Compound; Symmetry; System; Method; Remark; Result
Ag2PdCoF6; P-1; (110) surface, 6.4 Å film; HSEsol; -; electron affinity 5.68 eV
Hf3Zr3CoSb2; P-62m; -; MACE-MPA-0 (machine-learned potential); -; "elastic constant C44 84.78 GPa; Poisson's ratio (Hill average) 0.288"
Ti3Ga5; Pmmm, no. 47; W_Ti (next to 8 Ga and 4 Ti), substituted fraction x = 1/12; PET-OMat-S (machine-learned potential); -; substitution energy 1.35 eV
ordered V3Sn0.5Ge0.5; Pm-3, no. 200; Sb_Sn, substituted fraction x = 1/4; HSE06 hybrid DFT; -; density of states within about 0.4 eV of the Fermi level 0.836 states/eV per atom
LuInI6; C2, no. 5; 2D sheet, thickness 1 layer; HSE06+D3; -; calculated band gap 2.78 eV
YPd2Ge2; I4/mmm; (100) surface, 8.4 Å film; SCAN+rVV10; -; density of states within about 0.2 eV of the Fermi level 0.537 states/eV per atom
Zr3GaN; Cmcm; H substituting for N, 1 in 6; r2SCAN+D3(BJ); -; density of states within about 0.4 eV of the Fermi level 0.600 states/eV per atom
Eu3B2O6; R-3c; neutral Eu vacancy, 44-atom cell, from the pure elements; HSE06 hybrid DFT; doubtful: it includes the strain energy of another functional's geometry; formation energy 3.10 eV
ordered Hf0.25Ti1.75N; Imm2, no. 44; neutral V_N (site 2 of 3), relative to the pure elements, supercell of 36 atoms; r2SCAN+SOC; doubtful: it includes the strain energy of another functional's geometry; formation energy 4.59 eV
Sn2PtSe6; C2/m, no. 12; P_Se (next to 1 Pt and 2 Sn), substituted fraction x = 1/18; HSE06 hybrid DFT; -; "calculated widest gap near the Fermi level 0.476 eV; calculated gap between filled and empty levels 0.000 eV"
Hf2Pt2Se3Te5; P1, no. 1; -; rVV10; -; density of states within about 0.4 eV of the Fermi level 0.246 states/eV per atom
Ba2SrAg; Pnma, no. 62; -; HSE06 hybrid DFT; -; calculated band gap 0.00 eV